Simulation summary

DFT (r2SCAN) run on ZnGa5Al (P4/mmm) finished: R(450 nm) = 89 %, R(550 nm) = 89 %, R(633 nm) = 88 %, R(650 nm) = 88 %
DFT (r2SCAN) run on Ag2ZnAl2 (C2/c) finished: shear modulus G = 36.4 GPa, modulus of elasticity = 97.0 GPa, ν = 0.33, volumetric mass density = 6.96 g/cm³, bulk modulus (K) = 91.4 GPa, universal anisotropic index = 1.2
r²SCAN+rVV10 run on C15H8BrNS2 (P-1) finished: B/G = 2.50, P-wave velocity VP = 3.18 km/s, transverse wave speed cT = 1.63 km/s, average sound velocity = 1.82 km/s, Debye temperature TD = 239 K, minimum phonon thermal conductivity = 0.69 W/(m K)
DFT (r2SCAN) run on ordered NiIn0.5Ga2.5 (Immm) finished: avg. Bader vol. (Ni) = 14.2 Å³, avg. Bader vol. (In) = 20.2 Å³, avg. Bader vol. (Ga) = 15.4 Å³